Calculated properties

r2SCAN gives Ca2MgCd3 [P63/mmc] a formation energy of -0.3 eV/atom. r2SCAN predicts that praseodymium platinum boride (PrPt$_{6}$B$_{2}$) [P6/mmm] has a mass density of 15.30 g/cm^3, a formation energy with respect to competing phases of 457 meV atom⁻¹ and a density of states at the Fermi level of 0.72 per eV per atom.